Relaxed structures from a DFT study of the recoil ejection of H from the surface of Si(110), with one H on each top Si atom, then modified (added H: 1.6 per nm²)

They can include metastable forms, forms that only their symmetry keeps from distorting, and reference structures, such as a clean host or a free molecule. Many lattices were held, and may come from another functional. Learned potentials proposed many of the starting structures, and made any amorphous part.

A slab (26 H and 60 Si atoms), relaxed in r2SCAN with the first 24 atoms held:
86
Lattice="11.531 0 0 0 10.8715 0 0 0 25.4" pbc="T T F"
H 0 0.874 2
H 3.844 0.874 2
H 7.687 0.874 2
H 1.922 3.203 2
H 5.766 3.203 2
H 9.609 3.203 2
H 0 6.309 2
H 3.844 6.309 2
H 7.687 6.309 2
H 1.922 8.639 2
H 5.766 8.639 2
H 9.609 8.639 2
Si 0 0 3.214
Si 3.844 0 3.214
Si 7.687 0 3.214
Si 1.922 4.077 3.214
Si 5.766 4.077 3.214
Si 9.609 4.077 3.214
Si 0 5.436 3.214
Si 3.844 5.436 3.214
Si 7.687 5.436 3.214
Si 1.922 9.513 3.214
Si 5.766 9.513 3.214
Si 9.609 9.513 3.214
Si 0.001 1.357 5.129
Si 3.842 1.36 5.133
Si 7.69 1.36 5.133
Si 1.919 2.718 5.13
Si 5.766 2.715 5.125
Si 9.613 2.718 5.129
Si 0.001 6.796 5.129
Si 3.84 6.794 5.126
Si 7.692 6.794 5.126
Si 5.766 8.147 5.113
Si 1.922 8.156 5.13
Si 9.61 8.156 5.13
Si 5.767 4.076 7.039
Si 3.839 5.424 7.037
Si 7.695 5.424 7.037
Si 1.925 9.518 7.049
Si 5.767 9.516 7.014
Si 9.608 9.518 7.049
Si 0.001 0.004 7.054
Si 3.846 0.001 7.056
Si 7.687 0.001 7.056
Si 1.914 4.073 7.052
Si 9.619 4.073 7.052
Si 0.001 5.449 7.056
Si 5.767 8.101 8.875
Si 0.002 1.353 8.982
Si 3.858 1.357 8.982
Si 7.677 1.357 8.982
Si 1.927 2.714 8.975
Si 5.767 2.726 8.961
Si 9.608 2.714 8.975
Si 0.002 6.83 8.969
Si 3.836 6.776 8.955
Si 7.698 6.776 8.955
Si 1.942 8.168 8.972
Si 9.592 8.168 8.972
H 5.767 8.987 10.074
Si 1.913 4.103 10.876
Si 5.767 4.082 10.877
Si 9.621 4.103 10.876
Si 3.847 5.427 10.878
Si 7.687 5.427 10.878
Si 0.002 5.456 10.865
Si 1.962 9.523 10.893
Si 9.573 9.523 10.893
Si 0.002 10.832 10.881
Si 3.744 0.195 11.03
Si 7.791 0.195 11.03
H 3.226 1.24 11.965
H 8.309 1.24 11.965
H 0.002 0.833 12.094
H 5.767 3.195 12.08
H 1.881 3.262 12.107
H 9.654 3.262 12.107
H 0.002 6.316 12.086
H 3.857 6.316 12.079
H 7.678 6.316 12.079
H 1.948 8.64 12.097
H 9.587 8.639 12.097
Si 5.768 10.407 12.069
H 5.768 8.955 12.384
H 5.768 0.259 13.374
